The recoil ejection of H2O from the surface of rearranged form of amorphous HfO2 with F, then modified (added HF: 1.7 per nm²) (recoil: 1.717 eV to whole H2O, direction: outward normal, surface attachment: 1 O-Hf bond, depth of group's O below highest atom: 0.58 Å, cell: 1.19 nm², temperature: 0 K, one trajectory) was studied in r2SCAN molecular dynamics (remark: may be off, as the trajectory didn't conserve energy well; a learned potential made the glass), where its max atomic displacement (slab atoms, at the time of H2O escape) equals 0.45 Å.

Within r2SCAN molecular dynamics, the recoil ejection of GeH2SiF3 from the surface of H/Si0.5Ge0.5(100)-(2×1) (1 H per dimer atom) + HF (4.9 nm⁻²) (recoil: 4.507 eV to whole GeH2SiF3, direction: outward normal, surface attachment: 1 Ge-Si bond, depth of group's Ge below highest atom: 1.66 Å, cell: 1.22 nm², temperature: 0 K, one trajectory) (remark: may be off, as the trajectory didn't conserve energy well) is found to have a max atomic displacement (slab atoms, at the time of GeH2SiF3 escape) of 0.76 Å.

Within r2SCAN molecular dynamics, the recoil ejection of NH from the surface of AlN(10-10) fully terminated with OH on the top Al atoms and H on the top N atoms, one per atom (10.84 eV center-of-mass recoil of NH along the outward normal, with its N atom 2.25 Å below the highest atom and 3 N-Al bonds to the substrate, cell area 0.93 nm², T = 0 K, one trajectory) is found to have a max atomic displacement (slab atoms, at the time of NH escape) of 1.47 Å.

The recoil ejection of AlO from the surface of initially bare Al(111), then modified (added O: 1.2 per nm²) (kick along the outward normal to the group AlO as a whole with ligands that it shared with its neighbours, which has 9 Al-Al and 2 O-Al bonds to the surface and whose Al lies 0.76 Å below the highest atom, 0.83 nm² cell at 0 K, one trajectory after a recoil of 11.1 eV) was studied in r2SCAN molecular dynamics, where its max atomic displacement (slab atoms, at the time of AlO escape) equals 1.02 Å.

The recoil ejection of SiH from the surface of initially bare Si(111), with adatoms and rest atoms (2×2), then modified (added H: 1.3 per nm²) (single trajectory, recoil energy 9.114 eV, whole SiH group kicked along the outward surface normal, 3 Si–Si bonds to the surface, group's Si atom 1.49 Å below the topmost atom, 1.54 nm² cell, 0 K) was studied in r2SCAN molecular dynamics, where its max atomic displacement (slab atoms, at the time of SiH escape) equals 0.74 Å.